With r2SCAN meta-GGA, we obtain for tetragonal Ca2AgAu4Sn3 in No. 115 a states at Fermi level with spin-orbit coupling of 0.37 per eV per atom. Calculations on Gd2W4O15 in P21/c with r2SCAN meta-GGA yield a hole mass (along a) of 5.2 m_e and a hole mass (normal to the ab plane) of 28 m_e. Calculations on rhombohedral Ac2Ga2S in No. 166 with r²SCAN+rVV10 yield a plasma frequency of 2.86 eV, a rms Fermi velocity of 4.86 ×10⁵ m/s, a resistivity times mean free path of 31.0 ×10⁻¹⁶ Ω m², a lowest plasma frequency of 2.64 eV, a highest plasma frequency of 3.24 eV and a resistivity times mean free path along best axis of 24.5 ×10⁻¹⁶ Ω m². Calculations on SrNi3Rh4O12 in Im-3 with r²SCAN+U yield an interband ε2 (3 eV) of 7.6 and an interband ε2 (5 eV) of 5.7.